Computed values

[HSE06+D3(BJ)] C6H4Br2O2S (Pc): electron band mass = 0.97 m_e
[PBEsol] Hf5SnN8 (F-43m): electron band mass = 0.39 m_e
[PBEsol] Ga2Al4P5As (P3m1): electron band mass = 0.34 m_e
[rSCAN] beta-AgGaO2, (100) in-plane biaxial strain of +1%: electron band mass = 0.22 m_e